Computed values

We ran HSE06 on r2SCAN geometries on an O atom (bonded to 3 In and 1 Ga; 3.47 Å from the defect) at an O vacancy holding two H (charge 0; as two H on metals; the missing O was bonded to 1 In, 1 Ga and 1 Zn; nearest metals Ga at 1.9 Å, Zn at 2.3 Å, In at 2.5 Å, Ga at 2.8 Å and Ga at 3.1 Å) in amorphous-phase InGaZnO4 (remark: such values missed their lab check; a learned potential made the glass; includes a lasting rearrangement of the glass; the sign means little, as η is near 1) and found that its ¹⁷O NMR quadrupolar coupling parameter C_Q is -2.38 MHz.
When an O atom (bonded to 2 In and 2 Zn at 1.96 to 2.22 Å) in non-crystalline In–Ga–Zn oxide with [In]:[Ga]:[Zn] = 2:1:1 (non-defective cell, melt-quench realization 1) is calculated with r2SCAN meta-GGA (remark: such values missed their lab check; a learned potential made the glass), the ¹⁷O NMR quadrupolar coupling parameter C_Q is -3.09 MHz and the quadrupolar asymmetry is 0.34.
We ran HSE06 on r2SCAN geometries on an O atom (bonded to 2 In, 1 Ga and 1 Zn; 3.96 Å from the defect) at an O vacancy (charge +2; the missing O was bonded to 1 In and 2 Ga; nearest metals Ga at 2.0 Å, In at 2.1 Å, Ga at 2.3 Å, Zn at 2.7 Å and In at 3.4 Å) in non-crystalline In–Ga–Zn oxide with [In]:[Ga]:[Zn] = 3:1:1 (remark: such values missed their lab check; a learned potential made the glass) and found that its ¹⁷O NMR quadrupolar coupling parameter C_Q is -2.60 MHz.
We ran r2SCAN meta-GGA on an O atom (bonded to 3 In and 1 Zn; 3.35 Å from the defect) at an O vacancy (charge +2; the missing O was bonded to 2 In and 2 Zn; nearest metals Zn at 2.4 Å, In at 2.4 Å, In at 2.4 Å, Zn at 2.9 Å and Zn at 3.4 Å) in non-crystalline In–Ga–Zn oxide with [In]:[Ga]:[Zn] = 1:1:4 (remark: such values missed their lab check; a learned potential made the glass) and found that its ¹⁷O NMR quadrupolar coupling parameter C_Q is -2.52 MHz and its quadrupolar asymmetry is 0.53.